Ti4Nb4Ir (space group I4/mmm), (110) surface, 13.6 Å film by HSEsol => calculated energy gap 0.00 eV